{"compound": "strontium calcium tin oxide SrCaSn2O6", "space_group": "#31", "method": "DFT-HSE06", "electronic permittivity": 3.79, "refractive index": 1.95, "birefringence": 0.006, "reflectance below the gap": 0.103, "electronic polarisability [Å³ per formula unit]": 14.8}
{"compound": "Ag6GeO4(SeO4)", "space_group": "#141", "method": "DFT-HSE06", "electronic permittivity": 4.46, "refractive index": 2.11, "birefringence": 0.010, "reflectance below the gap": 0.128, "electronic polarisability [Å³ per formula unit]": 29.4}
{"compound": "strontium bismuth iron oxide Sr2BiFeO6", "space_group": "#14", "method": "r2SCAN+U and HSE06", "electronic permittivity": 5.20, "ionic permittivity": 18.0, "refractive index": 2.28, "birefringence": 0.047, "reflectance below the gap": 0.152, "electronic polarisability [Å³ per formula unit]": 18.5}
{"compound": "NbSeCl3", "space_group": "#13", "method": "DFT-HSE06", "electronic permittivity": 4.44, "refractive index": 2.11, "birefringence": 0.367, "reflectance below the gap": 0.127, "electronic polarisability [Å³ per formula unit]": 15.8}
{"compound": "silver vanadium fluoride Ag2VF6", "space_group": "#136", "method": "r2SCAN+U and HSE06", "remark": "has imaginary modes", "electronic permittivity": 2.68, "refractive index": 1.64, "birefringence": 0.006, "reflectance below the gap": 0.058, "electronic polarisability [Å³ per formula unit]": 11.6, "highest polar longitudinal frequency [cm-1]": 675}
{"compound": "mercury beryllium selenide HgBeSe2", "space_group": "#115", "method": "DFT-r2SCAN", "electronic permittivity": 8.15, "ionic permittivity": 9.09, "refractive index": 2.86, "birefringence": 0.072, "reflectance below the gap": 0.232, "electronic polarisability [Å³ per formula unit]": 15.3}
{"compound": "WMoTe2Se2", "space_group": "#187", "method": "DFT-HSE06", "electronic permittivity": 13.4, "refractive index": 3.66, "birefringence": 1.418, "reflectance below the gap": 0.326, "electronic polarisability [Å³ per formula unit]": 26.6}
{"compound": "barium copper tungsten oxide Ba2CuWO6", "space_group": "#139", "method": "DFT-HSE06", "electronic permittivity": 4.56, "refractive index": 2.13, "birefringence": 0.118, "reflectance below the gap": 0.131, "electronic polarisability [Å³ per formula unit]": 17.5}
{"compound": "ilmenite-type MgSnO3", "space_group": "R-3", "method": "DFT-r2SCAN", "electronic permittivity": 3.57, "ionic permittivity": 6.37, "refractive index": 1.89, "birefringence": 0.089, "reflectance below the gap": 0.095, "electronic polarisability [Å³ per formula unit]": 6.21}
{"compound": "stibivanite-2M (VSb2O5)", "method": "r2SCAN+U and HSE06", "electronic permittivity": 4.30, "ionic permittivity": 5.96, "refractive index": 2.07, "birefringence": 0.111, "reflectance below the gap": 0.122, "electronic polarisability [Å³ per formula unit]": 15.2}
{"compound": "Mg3Si9B36C", "space_group": "#160", "method": "DFT-HSE06", "electronic permittivity": 8.54, "refractive index": 2.92, "birefringence": 0.072, "reflectance below the gap": 0.240, "electronic polarisability [Å³ per formula unit]": 82.1}
{"compound": "CuGeON", "space_group": "Pmc21", "method": "DFT-r2SCAN", "electronic permittivity": 5.14, "ionic permittivity": 2.99, "refractive index": 2.27, "birefringence": 0.292, "reflectance below the gap": 0.150, "electronic polarisability [Å³ per formula unit]": 7.30}